Simulation summary

Task: estimate the DFT (PBEsol) result for Al1 Cd1 In1 O4 [R3m, no. 160] (-2% uniaxial strain along [11-20]).
Answer: computed energy band gap 0.99 eV

Q: What does DFT (PBEsol) give for NbMoN2 [P-3m1] (+2% biaxial strain in the (0001) plane)?
A: The V/N is 10.4 Å^3/atom.

Q: What does DFT (PBE) give for cubic double perovskite strontium chromium rhenium oxide (+2.4% biaxial strain in the (110) plane, other dimensions held) (remark: doubtful)?
A: The mean density of states in a window of roughly ±0.2 eV centred on E_F is 0.578 states/eV per atom.

Q: What does SevenNet-0 (machine-learned potential) give for Ga3AlO6 [Cm] (+0.75% uniaxial strain along [001])?
A: The V/N is 10.6 Å^3/atom.

Q: What does DFT (PBE) give for tetratantalum hafnium pentacarbide (HfTa4C5) [C2/m, no. 12] (-2.4% uniaxial strain along [010])?
A: The computed energy band gap is 0.00 eV.

Task: estimate the DFT (PBE) result for Al2 As1 Ga1 Sb2 [P3m1, no. 156] (-0.75% biaxial strain in the (0001) plane).
Answer: ΔE vs. the undeformed cell 1.249 meV atom⁻¹ and mean in-plane stress (negative in compression) -0.915 GPa

Task: estimate the DFT (PBEsol) result for CaGe2 [I4/mmm].
Answer: mean density of states in a window of roughly ±0.2 eV centred on E_F 0.420 states/eV per atom, average band velocity magnitude at E_F 8.984 10⁵ m/s and energy difference ΔE with respect to the P63mc phase 158.2 meV atom⁻¹

Task: estimate the DFT (PBE) result for GaAl4Sb5 [R3m] (+1.5% biaxial strain in the (0001) plane).
Answer: ΔE vs. the undeformed cell 4.435 meV atom⁻¹ and mean in-plane stress (negative in compression) 1.548 GPa